Simulation summary

Ni-for-Ru substitution at the CSL interface of RuAl(110) and 3C-SiC(111) (Si-terminated), one solute atom per 1.64 nm², matched at 13:20 surface cells, rotated by 16.1°, SiC strained by 0.8% and -1.3% by DFT-r2SCAN (remark: not checked against measurements; an idealized interface, with no sites tried inside the SiC) => segregation energy at the most stable site, relative to a substitutional site in bulk RuAl (negative = favorable segregation) -0.19 eV
P_Ru substitutional defect at the RuAl(110)/Ti(0001) coincidence-lattice interface, substituting for Ru 1.1 Å from the interface plane, one solute atom per 1.26 nm², matched at 10:18 surface cells, rotated by 5.3°, Ti strained by -2.2% and -4.2% by DFT-r2SCAN (remark: not checked against measurements; an idealized interface, with no sites tried inside the Ti) => solute segregation energy, referenced to a substitutional site in bulk RuAl (negative values favour segregation) -0.22 eV
Si-for-Ru substitution at the CSL interface of RuAl(110) and TiN(111) (N-terminated), substituting on the most compressed Ru site, one solute atom per 1.64 nm², matched at 13:21 surface cells, rotated by 11.3°, TiN strained by 1.7% and -1.2% by DFT-r2SCAN (remark: not checked against measurements; an idealized interface, with no sites tried inside the TiN) => solute segregation energy, referenced to a substitutional site in bulk RuAl (negative values favour segregation) -0.19 eV
Zr substituting for Ru at the Σ3 (111)[1-10] symmetric tilt grain boundary in RuAl with the CsCl structure, substituting for Ru 2.6 Å from the boundary plane, one solute atom per 0.62 nm² by DFT-r2SCAN (remark: not checked against measurements) => solute segregation energy, referenced to a substitutional site in bulk RuAl (negative values favour segregation) -0.26 eV